We ran r2SCAN+rVV10 on rhombohedral KLaO2 (10-14)/cubic GaP (110) and found that its interfacial work of separation is 0.646 J m⁻², its shortest interatomic distance across the interface is 1.85 Å and its interfacial dipole shift is -1.95 eV.